DFT results

| Crystal | Symmetry | Case | Theory | Remark | Result | experimental value |
|---|---|---|---|---|---|---|
| Hg3Al2S6 | No. 146 | - | DFT (r2SCAN) | - | calculated density 5.215 g/cc; mean distance to the closest neighbouring atom 2.340 angstrom; cell length a 6.992 angstrom; length of lattice vector c 19.14 angstrom; average distance from the Hg site to its 4 nearest neighbors 2.561 angstrom | - |
| ordered Mg0.5Hg0.5Se | No. 115 | - | DFT-PBEsol | - | calculated density 5.793 g/cc; mean distance to the closest neighbouring atom 2.592 angstrom; cell length a 4.303 angstrom; length of lattice vector c 5.928 angstrom; average distance from the Mg site to its 4 nearest neighbors 2.571 angstrom | - |
| W7Ta | No. 115 | - | DFT-PBEsol | - | calculated density 18.87 g/cc; mean distance to the closest neighbouring atom 2.598 angstrom; cell length a 5.056 angstrom; length of lattice vector c 5.054 angstrom; average distance from the Ta site to its 14 nearest neighbors 2.937 angstrom | - |
| Li2MgTa2O7 | I4/mmm | - | DFT-PBEsol | - | calculated density 6.144 g/cc; mean distance to the closest neighbouring atom 2.018 angstrom; cell length a 3.904 angstrom; length of lattice vector c 18.16 angstrom; average distance from the Mg site to its 12 nearest neighbors 2.671 angstrom | - |
| Ba2SrSn3O9 | P4/mmm | - | DFT-PBE | - | calculated density 6.622 g/cc; mean distance to the closest neighbouring atom 2.246 angstrom; cell length a 4.162 angstrom; average distance from the Sn site to the atoms in its nearest-neighbour shell 2.079 angstrom | - |
| Cd3MnSe4 | No. 25 | - | DFT (r2SCAN) | - | calculated density 5.275 g/cc; mean distance to the closest neighbouring atom 2.596 angstrom; cell length a 4.287 angstrom; b lattice parameter 8.587 angstrom; length of lattice vector c 6.055 angstrom; average distance from the Se site to its 4 nearest neighbors 2.627 angstrom | - |
| BaGd | No. 221 | -2% (001) biaxial strain | DFT (LDA) | - | calculated density 6.241 g/cc; mean distance to the closest neighbouring atom 3.711 angstrom; minimum distance from Gd to its nearest neighbors 3.711 angstrom; longest Gd bond length in the first coordination shell 3.711 angstrom; out-of-plane strain normal to (001) 5.646 % | - |
| CaSrHfTiO6 | F-43m | - | DFT-PBE | - | calculated density 5.771 g/cc; mean distance to the closest neighbouring atom 2.145 angstrom; cell length a 8.031 angstrom; average distance from the Ca site to its 12 nearest neighbors 2.840 angstrom | - |
| Ti3Al | P63/mmc | - | DFT-PBE | - | calculated density 4.248 g/cc; mean distance to the closest neighbouring atom 2.829 angstrom; cell length a 5.753 angstrom; length of lattice vector c 4.652 angstrom; average distance from the Ti site to its 12 nearest neighbors 2.870 angstrom | density = 4.2 g/cm³, a = 5.77, c = 4.64 Å (DO19) |
| fluorite-type lanthanum dihydride | No. 225 | - | DFT-PBEsol | - | calculated density 5.354 g/cc; mean distance to the closest neighbouring atom 2.421 angstrom; cell length a 5.592 angstrom; average distance from the La site to its 8 nearest neighbors 2.421 angstrom | density = 5.14 g/cm³ (fcc), a = 5.667 Å (fluorite, X-ray diffraction) |
| PbGe2C | No. 156 | - | rev-vdW-DF2 | - | calculated density 7.714 g/cc; mean distance to the closest neighbouring atom 2.241 angstrom; cell length a 3.246 angstrom; average distance from the Pb site to the atoms in its nearest-neighbour shell 2.455 angstrom | - |
| γ-copper(I) bromide | No. 216 | - | DFT (r2SCAN) | - | calculated density 5.266 g/cc; mean distance to the closest neighbouring atom 2.449 angstrom; cell length a 5.656 angstrom; average distance from the Br site to its 4 nearest neighbors 2.449 angstrom | density = 5.132 g/cm³ (γ, 289 K, pycnometry), a = 5.691 Å (sphalerite, 298 K) |
| Hf2VN3 | No. 71 | ↑↓↑↓ spin stacking of (110) planes | DFT-PBEsol | - | calculated density 11.74 g/cc; mean distance to the closest neighbouring atom 2.175 angstrom | - |
| AuBi3 | No. 221 | - | DFT-PBEsol | - | calculated density 12.74 g/cc; mean distance to the closest neighbouring atom 3.361 angstrom; cell length a 4.753 angstrom; shortest Au–X distance (X any atom) 3.361 angstrom | - |
| MgAgP2 | P-6m2 | at 6 GPa | DFT-PBE | - | calculated density 4.245 g/cc; mean distance to the closest neighbouring atom 2.442 angstrom; average distance from the P site to its 2 nearest neighbors 2.442 angstrom | - |
| D019 WCo3 | P63/mmc | - | DFT-PBEsol | - | calculated density 13.45 g/cc; mean distance to the closest neighbouring atom 2.463 angstrom; cell length a 5.044 angstrom; length of lattice vector c 4.043 angstrom; average distance from the Co site to its 12 nearest neighbors 2.502 angstrom | a = 5.11, c = 4.1 Å (D019, Ni3Sn type) |
| HfVO4 | No. 7 | ↑↓↑↓ spin stacking of (001) planes | DFT-PBEsol | - | calculated density 7.773 g/cc; mean distance to the closest neighbouring atom 1.888 angstrom | - |
| LiCo2O3 | C2/c | - | DFT-PBEsol | - | calculated density 5.768 g/cc; mean distance to the closest neighbouring atom 1.948 angstrom; cell length a 5.006 angstrom; b lattice parameter 8.601 angstrom; length of lattice vector c 9.432 angstrom; β angle of the conventional unit cell 101.5 deg | - |
| InSbTe3 | No. 9 | - | DFT-PBE | - | calculated density 5.338 g/cc; mean distance to the closest neighbouring atom 2.839 angstrom; cell length a 12.00 angstrom; b lattice parameter 8.165 angstrom; length of lattice vector c 8.127 angstrom; β angle of the conventional unit cell 104.6 deg | - |
| RuCo | No. 166 | - | DFT-PBEsol | - | calculated density 11.12 g/cc; mean distance to the closest neighbouring atom 2.549 angstrom; cell length a 2.583 angstrom; length of lattice vector c 12.40 angstrom; average distance from the Co site to its 12 nearest neighbors 2.566 angstrom | - |
| Mn3PtPdNi | No. 25 | - | DFT-PBE | not the ground state | calculated density 10.15 g/cc; mean distance to the closest neighbouring atom 2.640 angstrom; cell length a 2.941 angstrom; b lattice parameter 3.288 angstrom; length of lattice vector c 8.876 angstrom; average distance from the Mn site to its 12 nearest neighbors 2.755 angstrom | - |
| MnAuP | No. 189 | - | DFT-PBEsol | - | calculated density 10.37 g/cc; mean distance to the closest neighbouring atom 2.400 angstrom; cell length a 6.749 angstrom; length of lattice vector c 3.445 angstrom; average distance from the Au site to its 4 nearest neighbors 2.514 angstrom | - |
| AlBP2 | No. 187 | - | PBE+D3(BJ) | - | calculated density 2.081 g/cc; mean distance to the closest neighbouring atom 2.096 angstrom; cell length a 3.631 angstrom; length of lattice vector c 6.969 angstrom; average distance from the P site to its 3 nearest neighbors 2.096 angstrom | - |
| Mg3Al2S6 | No. 146 | - | DFT (r2SCAN) | - | calculated density 2.102 g/cc; mean distance to the closest neighbouring atom 2.294 angstrom; cell length a 6.846 angstrom; length of lattice vector c 18.64 angstrom; average distance from the Mg site to its 4 nearest neighbors 2.436 angstrom | - |